DFT results

formula; symmetry; system; method; remark; result; measured
ordered KTe0.5S1.5; P-3; -; G0W0 with spin-orbit coupling; -; calculated band gap 4.4 eV; -
SrPd2Zn2; I4/mmm; -; r2SCAN; -; "density 7.28 g/cm³; energy above competing phases 15 meV/atom; cohesive energy 3.17 eV/atom; states at Fermi level 0.33 per eV per atom"; -
Al4SiO8; C2/m; -; r2SCAN; -; electronic permittivity by r2SCAN 2.91; -
cubic perovskite BaMoO3; Pm-3m; (221) surface; PBEsol; -; work function 3.2 eV; -
YSc2Sb; Cmcm; -; r²SCAN+rVV10; -; volume 25 Å³ per atom; -
Sr4SnN4; P-1; -; r2SCAN; -; bulk modulus 74 GPa; -
Sn2Te3; R-3m; -; r2SCAN; -; volume 33 Å³ per atom; -
Cs2GeTe3O12; R-3m; -; DD-RSH-CAM with spin-orbit coupling; -; calculated excess of the least direct gap over the band gap by DD-RSH-CAM 0.29 eV; -
Be2SnGeP4; I-4; -; r²SCAN+rVV10; -; formation energy -0.3 eV per atom; -
NiRhAs(112) surface; Pnma; NSP calculation; r2SCAN; -; work function 4.9 eV; -
anticotunnite lithium oxide; -; antimony substitutional on oxygen; the study of a defect (r²SCAN, along one configuration coordinate); -; "width of the defect's emission band at half its height, at 300 K 0.70 eV; defect's Huang-Rhys factor 14.3"; -
Ti4Ga2AlGe5; I-4m2; chlorine interstitial defect; r2SCAN; -; "volume that one added Cl atom takes up 31.4 Å³; change of the cell's net moment with one Cl atom added 0.00 μB"; -
MgTi11O20; Cm; -; r²SCAN+U; -; volume 12 Å³ per atom; -
titanium dioxide-II; Pbcn; -; r²SCAN+rVV10; -; "shear modulus 96 GPa; Young's modulus 253 GPa"; "TiO2 (phase not stated): Young's modulus = 290 GPa (ceramic); TiO2 (rutile, P42/mnm): shear modulus = 110 GPa (298 K)"
Fe2VSe3; P2_1/m; -; r²SCAN+rVV10; -; "largest atomic moment 3.05 μB; magnetisation 0.00 T"; -
Zn2Sn2SbP3; C2; -; HSE06; -; calculated band gap 1.1 eV; -
Mn2Ga2S5(0001) surface; P-3m1; -; r²SCAN+U+rVV10; -; ionization potential 5.0 eV; -
Lu2Co2Al; Immm; -; r2SCAN; -; energy of the cheapest swap of two unlike atoms 0.95 eV; -
Ag2PbHgSe3S; Cm; -; r²SCAN+rVV10; -; net magnetic moment 0.0 μB per atom; -
HfSeS; P3m1; -; the study of doping limits (r²SCAN+rVV10, against HSE06's band edges); -; n-type doping limit below the conduction-band bottom -1.04 eV; -
germanium diselenide; Fdd2; vanadium substitutional on germanium; the study of a defect (r²SCAN+rVV10, against HSE06's band edges); -; "defect's formation energy in mid-gap, under the growth that favours it 0.97 eV; defect's formation energy in mid-gap on its cheapest site, under the growth that favours it 0.97 eV"; -
Cu2Au6Ga; P42/mnm; (301) surface; r2SCAN; -; surface energy 0.9 J/m²; -
Ba7SrPt8Te8O48(11-20) surface; P312; -; r2SCAN; -; surface energy 1.7 J/m²; -
Y24Al7RhO48; P1; -; r2SCAN; the magnetic order is undecided; net magnetic moment 0.0 μB per atom; -